DFT results

[RPBE ΔSCF on r²SCAN+rVV10 geometries] clean Si-Co-Si trilayer-terminated CoSi2(111), surface Si atom (bonded to 3 Co, and to N of the adsorbate; 0.1 Å above the adsorbate-free surface's top heavy atom) beside intact adsorbed SiH3(NMe2), coverage 0.91 per nm² (remark: its lab check passed, but had no case like this; at best metastable, as a reacted form is lower): Si 2p3/2 binding energy (referenced to the Fermi level, calibrated to one measured line) = 99.49 eV, E_B(Si 2p3/2) − E_B(substrate Si 2p3/2) = -0.01 eV